Computed values

Compound, Symmetry, Theory, Incompressibility [GPa]
SrCu₂Sb₂, "C2/m, No. 12", r2SCAN, 64
Mg₃₆TcIr₁₇, "P4/mmm, No. 123", r2SCAN, 82
Ni₃Pd, "I4/mmm, No. 139", r2SCAN, 205
PrScGe, "I4/mmm, No. 139", r2SCAN, 69